{"compound": "lacunar spinel GaTa4Se8", "system": "cell and coordinates from the r²SCAN meta-GGA", "method": "hybrid DFT (HSE06)", "average carrier speed at the Fermi level [×10⁵ m/s]": 1.89}